r2SCAN predicts that Zr5Sn3Se [P6_3/mcm] has a heat of formation of -0.9 eV atom⁻¹.
HSE06 gives Sr2CuPoO6 [I4/m] a calculated minimum direct band gap of 1.24 eV and a calculated Eg (with SOC) of 1.15 eV.
r2SCAN predicts that ScMnRuAl [F-43m] has a mean Mn spin magnetic moment including the spin polarization it induces of 3.1 μB.
r2SCAN+rVV10 predicts that Rb4ICl3 [I4/mmm] has a V/N of 39 Å3/atom.